Ni6CuAgAl4 [I4/mmm] | TM | energy of formation -0.4 eV per atom
hexagonal VB2, point defect N_B, 1/16 substitution | N12 | density of states within about 0.4 eV of the Fermi level 0.545 states/eV per atom
SrMgNiGa [R3m], (11-20) surface, 8.5 Å film | r²SCAN | surface energy 0.9 J/m²
Ca2Fe2Ge2N [C2/m], point defect O_N, 1/4 substitution | GGA-PBEsol | density of states within about 0.4 eV of the Fermi level 0.560 states/eV per atom | spin polarisation near the Fermi level -4.52 % | net spin moment of the cell 2.289 μB | largest spin moment on one atom 1.264 μB
chalcopyrite CuGaS2 [I-42d], point defect Li_Cu, 1/10 substitution | HSE | calculated widest gap near the Fermi level 2.294 eV | calculated gap between filled and empty levels 2.294 eV [expt.: undoped CuGaS2 (chalcopyrite, I-42d): band gap 2.5 eV (298 K, direct)]
Bi2Pd [Pa-3], point defect Sn_Bi, 1/16 substitution | r²SCAN | substitution energy 0.0 eV
LaRu2GeN [Cmcm], neutral point defect v_La, 30-atom supercell | optB88-vdW | density of states within about 0.4 eV of the Fermi level 0.615 states/eV per atom
ordered ScSe0.8S0.2 [I4/m], neutral point defect S_Se, 30-atom supercell | GGA-PBEsol (remark: doubtful: the average over energy may be far from the value at the Fermi level itself, and can even change the other way) | density of states within about 0.4 eV of the Fermi level 0.523 states/eV per atom
RuTlTeO6 [P312], (11-20) surface, 10.5 Å thick film | HISS (remark: doubtful: it includes the strain energy of another functional's geometry) | surface energy 1.1 J/m²
pyrochlore-type In2Si2O7, point defect Pb_Si, 1/8 substitution | HSE | lattice constant a 9.576 Å | mean distance from the doped site to its 6 nearest neighbours 2.120 Å | change in volume per atom 5.057 %
Ca3Ag4Al7 [P-1], neutral point defect v_Al (10-fold site), 28-atom supercell | r²SCAN | mean outward shift of the defect site's first shell of neighbours -0.038 Å | largest shift of a host atom 0.156 Å
Ba2Mg4Sn3Sb [P-4m2], neutral point defect Sn_i, 40 atoms per supercell, pure elements as reference | HSE (remark: doubtful: it includes the strain energy of another functional's geometry) | defect formation energy 2.5 eV
Mg2WPd9 [P4/mmm], neutral point defect W_Mg, 48 atoms per supercell, pure elements as reference | PET-OMAD-S (machine-learned potential) | defect formation energy 1.1 eV
WAlO4 [P21/c], (010) surface, 9.0 Å thick film | TM | work function 4.6 eV
La4YSn3 [I4/mcm], (101) surface, 13.9 Å thick film | r²SCAN | surface energy 0.9 J/m²
pyrochlore Y2Ir2O7, point defect In_Ir, 1/8 substitution | r²SCAN | lattice constant a 10.20 Å | mean distance from the doped site to its 6 nearest neighbours 2.137 Å | change in volume per atom 1.387 %
Mg2ZnCdS4 [Cm] | GGA-PBEsol | volume 22 Å³ per atom
BaMgLaBiO5 [Imm2] | optPBE-vdW | volume 16 Å³ per atom
Rb2Ag2ZrS2Se2 [C2], Ta substituting for Zr, 1 in 4 | r²SCAN | substitution energy 2.9 eV
Mn3FeNi12 [Cmmm], neutral Ni vacancy (site 3 of 5), 32-atom cell, from the pure elements | GGA-PBEsol | defect formation energy 2.0 eV
Ca2TiIr3 [P63/mmc], Ta substituting for Ti, 1 in 6 | GGA-PBEsol | density of states within about 0.4 eV of the Fermi level 0.674 states/eV per atom
YWN3 [C2/c], (001) surface, 5.8 Å thick film | HSE | calculated smallest direct gap 2.760 eV
Ag6Al [C2/m] | r²SCAN | energy of formation 0.0 eV per atom
Mg2RhIn3 [Pmma] | vdW-DF3-opt2 | density of states within about 0.4 eV of the Fermi level 0.349 states/eV per atom